Computed values

- intermetallic Zr2MoCu (Fm-3m, cubic), neutral interstitial H (H_{i}), 32-atom cell, chemical potentials of the pure elements: DFT-r2SCAN defect formation energy -0.31 eV
- intermetallic CaYAuSn (F-43m, cubic), (110) face, 12.9 Å thick: optB88-vdW theoretical band gap 0.00 eV
- Hf2TaNbO8 (Cmm2), (100) surface, 10.2 Å film: HSE12s (remark: doubtful: a label or description may not fit the structure that was computed) density of states within about 0.2 eV of the Fermi level 0.192 states/eV per atom
- CsHO (Pnma): DFT-HSE06 theoretical band gap 5.25 eV